When the step Zr(C2H5)Cl3* + H* -> ZrCl3* + C2H6* over Al-terminated D0₂₃ ZrAl3(110) is calculated with r2SCAN+rVV10//rev-vdW-DF2 (remark: the same calculation in rev-vdW-DF2 missed its lab check; the saddle is only one stage's, and another may be higher; DFT didn't follow the whole path), the activation barrier from the separately adsorbed reactants is 0.84 eV.